DFT results

Task: estimate the r2SCAN meta-GGA result for an O atom (bonded to 1 In, 1 Ga and 1 Zn; 3.66 Å from the defect) at an O vacancy (charge 0; the missing O was bonded to 2 In and 1 Ga; nearest metals In at 1.4 Å, Ga at 1.7 Å, In at 2.2 Å, Ga at 3.7 Å and Ga at 3.7 Å) in InGaZnO4 in the amorphous phase (remark: not checked against measurements; a learned potential made the glass; with the core hole its sign may differ).
Answer: initial-state O 1s binding-energy shift (relative to its element's mean in the defect-free film) -0.24 eV and initial-state O 1s binding-energy shift (relative to the same atom without the defect) 0.00 eV